{"formula": "ordinary-density a-SiO2 from a bond-switching model, with one extra Cu atom", "case": "charge +1, Fermi level at mid-gap, mean over cells' lowest sites", "xc": "r2SCAN+rVV10 on r2SCAN geometries", "remark": "not checked against measurements; the glass is a bond-switching model", "solution energy referenced to bulk Cu [eV]": 2.05, "E_sol vs. isolated Cu atom [eV]": -2.09}
{"formula": "N dangling bond (backed by two Si) with added H near the interface of SiO2 on Si3N4", "case": "4.4 Å into the amorphous Si3N4 from interface 1", "xc": "DFT-HSE06", "remark": "one site in one model; shallow levels aren't counted; a lower structure may be missing", "lowest-formation-energy charge state across the whole amorphous Si3N4 band gap [e]": 0.00}
{"formula": "amorphous InGaZnO4", "case": "O atom (bonded to 2 In, 1 Ga and 1 Zn; 2.80 Å from the defect) at interstitial H (charge +1; as a hydroxyl; nearest metals Zn at 2.5 Å, Ga at 2.5 Å, In at 2.6 Å, Zn at 2.6 Å and In at 2.9 Å)", "xc": "LAK on r2SCAN geometries", "remark": "such values missed their lab check; a learned potential made the glass; includes a lasting rearrangement of the glass", "C_Q (e²qQ/h) of ¹⁷O [MHz]": 1.82}
{"formula": "TaIr", "sg": "Pmma", "case": "r2SCAN structure, axes b < c < a", "xc": "DFT-HSE06", "vF (Fermi-surface average) [×10⁵ m/s]": 6.06}
{"formula": "Zn-Ti co-doped wurtzite AlN with 16.7% Zn and 16.7% Ti on the cation sites", "case": "(0001) film at -2% biaxial strain, one quasi-random Al32Zn8Ti8N48 cell", "xc": "HSE06 on r2SCAN+rVV10 geometries", "remark": "this method missed its lab check", "calculated E_gap (counting any defect levels) [eV]": 2.35}
{"formula": "a-Al2O3 with a surface OH coverage of 7.2 per nm²", "case": "MoOCl4 adsorbed on a full inhibitor layer of aniline (bound by aniline + OH* → C6H6N* + H2O; 4.5 per nm²), less one molecule per cell,, 1.11 nm² cell", "xc": "optB88-vdW//r2SCAN+rVV10", "remark": "not checked against measurements; includes a rearrangement of the surface; one patch of a glass that a learned potential made; the slab has a lower form", "energy change on adsorption of the intact molecule (negative if bound) [eV]": -1.27}
{"formula": "reaction Al(N(CH3)2)2(CH3O)* → Al(N(CH3)2)(CH3O)* + N(CH3)2* on Al-terminated Al3Ta(110)", "xc": "RPBE//rev-vdW-DF2", "remark": "this method puts whole depositions too far uphill", "reaction energy with each species adsorbed separately [eV]": 0.27}
{"formula": "bimolecular gas-phase exchange Al(C2H5)3 + BH3 → AlH(C2H5)2 + BH2CH2CH3", "xc": "CCSD(T)//ωB97X-D3(BJ)", "remark": "not checked against measurements", "heat of reaction ΔH at 298 K [kJ mol⁻¹]": -17.7}